oxygen interstitial near the heterointerface of an amorphous Al2O3 film on amorphous InGa3Zn2O8, 1.9 Å into the amorphous InGa3Zn2O8 from interface 1, bonded to 2 Ga + 1 Zn at charge +1, bonded to 1 Ga + 1 In + 1 Zn at charge -2 | HSE06 hybrid DFT (remark: one site in one model; the defect moves or rebonds away from this site; this method missed its lab check) | isotropic hyperfine coupling constant A_iso of the 17O nucleus with the most spin density, charge state +1: -48.3 MHz
V_O–Cl complex near the o-Hf0.5Zr0.5O2(100)/a-Al2O3 interface, a-Al2O3 side of interface 1, d = 0.0 Å | HSE06 hybrid DFT (remark: one site in one model; this method missed its lab check) | isotropic hyperfine coupling constant A_iso of the 17O nucleus with the most spin density, charge state +2: -50.9 MHz